formula & symmetry & system & method & remark & result \\
\hline
[Ta(C$_2$O$_4$)$_2$(OH)$_2$(H$_2$O)]⁻(aq) & - & pentagonal bipyramidal, singlet, ligand bound by 4 carboxyl O; ligand, in any protonation state: oxalate & ωB97M-V/SMD//B3LYP-D4 with no outer waters & - & Ta IAO atomic charge 2.01 e; mean intrinsic atomic orbital charge per oxalate ligand -1.26 e; IAO group charge averaged over the hydroxide ligands -0.35 e; q$_{IAO}$(H2O ligand) 0.21 e; intrinsic atomic orbital (IAO) charge of the most positive hydrogen 0.443 e \\
conversion 2 VF$_5$ (solid) → V$_2$F$_{10}$ (gas) & - & chain structure, space group Pnma, 8 formula units per primitive cell & PBE0-D4//rev-vdW-DF2 & the same calculation in rev-vdW-DF2 missed its lab check on differences between like compounds & subl. enthalpy (298 K) 57.7 kJ/mol \\
near-interface V_O at Ge(001)/GeO$_2$, interface model 2 & - & 1.5 Å into the Ge from interface 1, total charge 0, reaction: Ge-Ge + H2 → Ge-H + H-Ge & HISS & one path at one site in one model; not checked against measurements & E$_a$,fwd 2.74 eV \\
Ga3AlP4 & P-43m & La on Ga's site, an ordered alloy & DD-RSH-CAM & not converged with the cell's size; less sure for a partly filled d or f shell; a charge may not be stable & transition level ε(+/0) measured from the VBM 0.02 eV; transition level ε(+/0) measured down from the CBM 2.35 eV \\